Computed values

GGA-PBEsol predicts that Zn 2-atom cluster supported on TiN(111) with a complete O layer occupying the next layer of N sites (prior to any reaction with the substrate) (remark: the same calculation in r2SCAN+rVV10 missed its lab check; an idealized termination) has an energy of the heaped or upright form less the flat-lying form of 0.23 eV.
HSE06+D3(BJ)//r2SCAN+rVV10 gives a 6-atom indium cluster supported on bare β-Si₃N₄(0001) (prior to any reaction with the substrate) (remark: the same calculation in r2SCAN+rVV10 missed its lab check; the surface is metastable, as it has a lower form) an energy of the heaped or upright form less the flat-lying form of 1.27 eV.